Simulation summary

Crystal  Space group  Theory  Remark  Result
HfZrInN  P-3m1  r²SCAN  -  D_calc 9.674 g/cm³; average distance from each atom to its closest neighbor 2.466 Å; a 3.265 Å; unit-cell parameter c 14.82 Å; mean Zr-site bond distance (CN = 3) 2.271 Å
SrPdO3  P63mc  r²SCAN  -  D_calc 5.769 g/cm³; average distance from each atom to its closest neighbor 2.112 Å; a 5.500 Å; unit-cell parameter c 5.320 Å; average distance between Sr and its 9 nearest neighbours 2.752 Å
hexagonal Al3Pd2RhZr3  P-62m  r²SCAN  -  D_calc 7.053 g/cm³; average distance from each atom to its closest neighbor 2.673 Å; a 7.170 Å; unit-cell parameter c 3.545 Å; mean Rh-site bond distance (CN = 9) 2.653 Å
V3Mn6ZnCd2  Cmmm  r²SCAN  doubtful  D_calc 6.938 g/cm³; average distance from each atom to its closest neighbor 2.650 Å; a 4.448 Å; b lattice parameter 13.34 Å; unit-cell parameter c 6.233 Å; average distance between Zn and its 14 nearest neighbours 2.931 Å